First-principles data

Formula  Space group  Method  Remark  Enthalpy of mixing ΔH_mix from the Pnma end members PbSO3 and BaSO3 [meV/atom]
Ba3PbS4O12  Pm  LDA  doubtful: it includes the strain energy of another functional's geometry  0.783